{"formula": "(111)-oriented aluminum with 3.6 × 10¹⁴ bromine atoms/cm² added to its bare surface", "case": "recoil ejection of AlBr from the surface, kick along the outward normal to the group AlBr as a whole with ligands that it shared with its neighbours, which has 9 Al-Al and 1 Br-Al bonds to the surface and whose Al lies 2.66 Å below the highest atom, 0.83 nm² cell at 0 K", "xc": "r2SCAN molecular dynamics", "remark": "not checked against measurements", "estimated kinetic energy of outward center-of-mass motion of escaped AlBr for a recoil of 3.212 eV [eV]": 0.10, "estimated kinetic energy of outward center-of-mass motion of escaped AlBr for a recoil of 3.334 eV [eV]": 0.17, "estimated kinetic energy of outward center-of-mass motion of escaped AlBr for a recoil of 3.552 eV [eV]": 0.29, "estimated kinetic energy of outward center-of-mass motion of escaped AlBr for a recoil of 4.107 eV [eV]": 0.83}